First-principles data

phonons alone in PBEsol, at 300 K predicts that AsGaSc$_{2}$ (Cmcm) has a mean free path of electrons at 300 K of 6.7 nm.